[r²SCAN on HSE06 geometries] alpha-aluminum(III) oxide, Ru interstitial, charge 0, spin 1, about S6 symmetry, nucleus: Ru with 2 Al at 2.20 Å and 6 O at 2.22 Å, part of the defect and with the most spin (remark: not checked against measurements; the ground state is unsure): ¹⁰¹Ru quadrupole coupling constant C_Q = 129 MHz